r2SCAN+U+rVV10 predicts that monoclinic NaMn3Cl8 in C2/m, #12 has an energy per unit area required to peel a layer from the bulk of 11.5 meV/Å², an E_exfoliation of 46 meV/atom, an exfoliation energy for a more favorable stacking order of 11.9 meV/Å² and a single-layer ionisation potential of 7.10 eV.
r2SCAN+rVV10 predicts that rhombohedral ZnIn2S4 in R3m, #160 has an energy per unit area required to peel a layer from the bulk of 34.2 meV/Å², an E_exfoliation of 63 meV/atom, an exfoliation energy for a more favorable stacking order of 34.7 meV/Å², a vacuum level difference between the two sides of the monolayer of 2.66 eV and a layer thickness between outermost atomic planes of 9.44 Å.